Calculated properties

r2SCAN predicts that W on Hf's site next to a vacancy of O in monoclinic HfO2 (P21/c) (on the O site with 3 Hf neighbours at a mean 2.08 Å, net spin 3 μB at charge -1 and 2 μB at charge -2) (remark: the spin is unsure; the host also self-traps holes; such values missed their lab check) has a luminescence band width at 0 K for capture of a hole by the defect with charge -2 of 0.47 eV.